First-principles data

| crystal | symmetry | system | theory | remark | result |
|---|---|---|---|---|---|
| alpha-alumina | R-3c, #167 | complex formed by hydrogen at an interstitial site and magnesium replacing aluminum (H$_{\mathrm{i}}$–Mg$_{\mathrm{Al}}$), N↑ − N↓ equivalent to 1 μB at q = +1 and 0 μB at q = 0, higher-lying local minimum at q = +1 | HISS | one charge is never the lowest (negative U); such values missed their lab check | effective phonon energy (charge +1, along the +1/0 configuration coordinate) 54 meV; relaxation energy (charge 0, from the geometry of charge +1) 1.89 eV; Huang Rhys factor (charge 0, from the geometry of charge +1) 28; effective phonon energy (charge 0, along the +1/0 configuration coordinate) 60 meV; emission width at 0 K (electron capture at charge +1) 0.82 eV |
| In-Zn-O in the amorphous phase (In:Zn at. ratio 2:1) | - | In atom (neighbours O at 2.00, 2.13, 2.15, 2.17 and 2.17 Å; nearest metal Zn at 2.98 Å; 4.38 Å from the defect) at an O vacancy holding one H (charge 0; as H on metal; the missing O was bonded to 3 In; nearest metals In at 2.1 Å, In at 2.2 Å, In at 2.8 Å, In at 2.9 Å and In at 3.5 Å) | LAK on r²SCAN geometries | not checked against measurements; a learned potential made the glass; the structure isn't a minimum in HSE06; the isotropic part lacks core polarization; this form is never the stable one in HSE06 | isotropic ¹¹⁵In hyperfine coupling -39.0 MHz; principal ¹¹⁵In hyperfine value (smallest in size) -37.6 MHz; principal ¹¹⁵In hyperfine value (middle in size) -38.8 MHz; principal ¹¹⁵In hyperfine value (largest in size) -40.5 MHz |
| polar Pca2₁ ZrO$_{2}$ with cation-site fractions of 6.25% La and 3.12% W | - | 0 GPa, one Zr$_{29}$La$_{2}$WO$_{64}$ quasirandom supercell, spatially uniform +P to −P switching, cross-plane oxygen motion through Pbcm | r²SCAN+rVV10 | not checked against measurements | switching barrier 122.6 meV per formula unit; energy of the reversed state relative to the start, with the dopants left in place 2.6 meV per formula unit; spontaneous polarization (half the charge switched along c) 67.1 μC/cm² |
| S-decorated O vacancy near the interface of amorphous HfO$_{2}$ on amorphous In$_{3}$GaZn$_{2}$O$_{8}$ | - | a-HfO$_{2}$ side of interface 1, d = 0.1 Å | HISS | one site in one model; the defect moves or rebonds away from this site; includes a wider rearrangement of the stack; its depth differs with its charge; the same calculation in HSE06 missed its lab check | transition level above valence band of amorphous In3GaZn2O8 (+6/+4) 1.68 eV; transition level above valence band of amorphous In3GaZn2O8 (+4/0) 2.17 eV |